DFT results

formula & space group & functional & result \\
\hline
ScTiIr & P-62m, #189 & r2SCAN & small-sphere absorption in water over the 400–700 nm range 11 μm²/μm³; small-sphere absorption in water over the 700–1350 nm range 5.8 μm²/μm³ \\
C12H10CoN8 & P-1 & r²SCAN+rVV10 & elastic constant C45 2.8 GPa; elastic constant C46 -3.6 GPa; elastic constant C56 -2.2 GPa \\
CaZn2Ga & Amm2, #38 & r2SCAN & formation enthalpy -0.36 eV per atom \\
Mn3Fe9Co & P1 & r2SCAN & Fe–Fe nearest-neighbor distance 2.42 Å; first-neighbor distance r(Fe–Co) 2.43 Å; Mn–Mn nearest-neighbor distance 2.51 Å \\
technetium tetrachloride (TcCl4) & Pbca, #61 & r²SCAN+rVV10 & ⟨q_Bader⟩(Tc) 1.67 e; ⟨q_Bader⟩(Cl) -0.42 e \\
Y2Pt4SnGe3 & P-4m2, #115 & r2SCAN & compression modulus 122 GPa \\
Cs3Ca2I2Cl5 & I4/mmm & r²SCAN+rVV10 & size of the I NMR quadrupolar coupling CQ 118 MHz; highest pure quadrupole resonance frequency of iodine 35.3 MHz \\
CaLaMgIn & F-43m, #216 & r2SCAN & intraband plasma frequency 2.88 eV; rms band velocity at the Fermi level 4.89 ×10⁵ m/s; bulk resistivity × electron mean free path 30.7 ×10⁻¹⁶ Ω m² \\
ZrTiMn4 & R3m, #160 & r2SCAN & formation enthalpy -0.12 eV per atom \\
K2MnZr2Te6 & C2/m, #12 & r²SCAN+rVV10 & max. atomic-sphere spin moment ms 4.44 μB \\
W2CrMn3 & R-3m, #166 & r2SCAN & intraband plasma frequency 3.67 eV; rms band velocity at the Fermi level 2.85 ×10⁵ m/s; bulk resistivity × electron mean free path 11.6 ×10⁻¹⁶ Ω m²; minimum plasma energy ħω_p 3.65 eV; largest principal value of ωp 3.72 eV; ρλ product along the best axis 10.3 ×10⁻¹⁶ Ω m² \\
KMg2ReN4 & Pmn21, #31 & r2SCAN & energy above the ground-state hull 0.0 meV/atom; cohesive energy of the solid 4.57 eV per atom; mass per unit volume 4.68 g cm⁻³; SOC-corrected formation energy -0.695 eV per atom \\
RbGaGeSe3 & Cmcm, #63 & r²SCAN+rVV10 & hole effective mass along [001] 0.16 m_e; hole mass along the a-axis 0.47 m_e; b-axis hole effective mass 1.1 m_e \\
YCoBN & P4/nmm, #129 & r2SCAN & ρλ figure of merit along the worst transport axis 39.7 ×10⁻¹⁶ Ω m² \\
Zr3MnCo7Ir & R3m, #160 & r2SCAN & number of 5d electrons per iridium atom in filled states 8.0; band center ε_5d − EF of occupied Ir states -3.51 eV \\
NaLi2CrF6 & R3, #146 & r²SCAN+U & mean atomic spin moment of chromium including its induced spin density 3 μB \\
SrMg2Pd2 & I4/mmm, #139 & r2SCAN & ⟨q_Bader⟩(Sr) 1.36 e; ⟨q_Bader⟩(Mg) 1.36 e; ⟨q_Bader⟩(Pd) -2.04 e \\
LiNbCoGa & F-43m & HSE06 & computed energy gap 1.34 eV \\
Ti3NbSb & P-1, #2 & r2SCAN & Ti 3d projected DOS at the Fermi level (states/eV per Ti atom) 0.84; Nb 4d projected DOS at the Fermi level (states/eV per Nb atom) 0.56; Sb 5s projected DOS at the Fermi level (states/eV per Sb atom) 0.011; Sb 5p projected DOS at the Fermi level (states/eV per Sb atom) 0.077 \\
NaTl2In3Cl6 & C2/m, #12 & r²SCAN+rVV10 & volume per atom 28.4 A^3/atom \\
BaPdNp2S4 & Cmcm, #63 & r2SCAN & energy above the ground-state hull 0.0 meV/atom; cohesive energy of the solid 5.31 eV per atom; mass per unit volume 7.18 g cm⁻³; SOC-corrected formation energy -1.924 eV per atom \\
Bi2SnS4 & Pnma & r²SCAN+rVV10 shifted to the HSE06 gap & computed energy difference ΔE (absorption onset minus band gap) 0.39 eV; photon energy hν at the 10 per micron onset of direct absorption 2.05 eV; absorption coefficient at 589 nm from direct transitions 13 per μm; maximum theoretical PV efficiency for a 0.5-micrometer-thick absorber (direct absorption only) 22.9 % \\
Pu2Br3F2 & C2/m & r²SCAN+rVV10 & electron effective mass along an axis tilted 24 degrees from [101] 6.0 m_e; effective electron mass in the b direction 24 m_e \\
KTlSeO3 & P-3m1, #164 & r2SCAN & volume per atom 19.5 A^3/atom \\